Calculated properties

formula  symmetry  system  functional  remark  isotropic hyperfine constant a of yttrium-89 [MHz]  ⁸⁹Y uniaxial hyperfine constant (A∥ − a_iso)/2 [MHz]
cubic Y2O3  Ia-3  Hf on Y's site, charge 0, spin 1/2, on the Y site with 6 O at a mean 2.28 Å, about C1 symmetry, nucleus: Y with 6 O at 2.24 to 2.38 Å, 3.81 Å from the atom with the most spin  r²SCAN on HSE06 geometries  hardly checked against measurements for such a metal; the orbital term is left out, and may be large; the isotropic part lacks core polarization  -19.1  -2.79